DFT results

amorphous InGaZnO4, O atom (bonded to 2 In and 1 Ga; 3.50 Å from the defect) at interstitial H (charge -1; as a hydroxyl; nearest metals Ga at 2.4 Å, Ga at 2.4 Å, Zn at 2.6 Å, Zn at 3.1 Å and Zn at 3.1 Å) | r²SCAN (remark: not checked against measurements; a learned potential made the glass; metals trap two of the electrons, and in HSE06 such forms are almost never as stable as charge +1; includes a lasting rearrangement of the glass; without the cell's charged background, about 0.2 eV higher per unit of positive charge; with the core hole its sign may differ) | initial-state O 1s binding-energy shift (relative to its element's mean in the defect-free film) -0.25 eV | initial-state O 1s binding-energy shift (relative to the same atom without the defect) -0.42 eV